compound; space group; system; functional; remark; result
K3TaNb2O9; Amm2, orthorhombic; (100) in-plane biaxial strain of +4.5%; DFT (r2SCAN); -; "longest distance from K to its first shell of neighbours 3.237 Å; strain normal to the (100) plane -2.280 %"
potassium trisulfide; Cmc2_1, orthorhombic; (001) in-plane biaxial strain of +3%; DFT-PBEsol; -; "longest distance from K to its first shell of neighbours 3.606 Å; strain normal to the (001) plane -1.880 %"
KBiHf2O6; Pmm2, orthorhombic; -; DFT-PBEsol; -; longest distance from K to its first shell of neighbours 3.548 Å
K2CoTiO4; Pmm2, orthorhombic; -; DFT-PBEsol; -; longest distance from K to its first shell of neighbours 3.108 Å
K2MgHfO4; C2/m; +2% uniaxial strain along [001]; DFT-PBEsol; -; "longest distance from K to its first shell of neighbours 2.717 Å; mean transverse strain -0.409 %"
K4CuAgP2; C2/m, monoclinic; (100) in-plane biaxial strain of +1%; DFT-PBEsol; -; "longest distance from K to its first shell of neighbours 4.038 Å; strain normal to the (100) plane -0.712 %"
K4NaCl5; C2/m, monoclinic; (001) in-plane biaxial strain of +1%; DFT-PBE; -; "longest distance from K to its first shell of neighbours 3.226 Å; strain normal to the (001) plane -0.695 %"
KTlAl2F8; Cmmm, orthorhombic; -; DFT-PBEsol; -; longest distance from K to its first shell of neighbours 2.873 Å
KNaMgF4; I4mm, tetragonal; (001) in-plane biaxial strain of -2.4%; DFT-PBEsol; doubtful; longest distance from K to its first shell of neighbours 2.741 Å
KAlRu2O6; Imm2, orthorhombic; (001) in-plane biaxial strain of -1%; DFT (r2SCAN); -; "longest distance from K to its first shell of neighbours 2.546 Å; strain normal to the (001) plane 0.893 %"
KY2CuS4; Cmcm, orthorhombic; -; DFT-PBEsol; -; longest distance from K to its first shell of neighbours 3.185 Å
K2PbSnO3; C2; +1% biaxial strain in the (001) plane; DFT-PBEsol; -; "longest distance from K to its first shell of neighbours 3.012 Å; strain normal to the (001) plane -0.559 %"
potassium aurate; Cmcm, orthorhombic; +2% axial strain in the [001] direction; DFT-PBE; -; "longest distance from K to its first shell of neighbours 2.930 Å; mean transverse strain -0.550 %"
potassium tritelluride; Pnma, orthorhombic; -; DFT-PBEsol; -; longest distance from K to its first shell of neighbours 3.878 Å
KCoO2; I-4, tetragonal; (001) in-plane biaxial strain of +1.5%; DFT-PBE; doubtful; longest distance from K to its first shell of neighbours 2.816 Å
K2Se3; Cmc21; -; DFT (LDA); -; longest distance from K to its first shell of neighbours 3.641 Å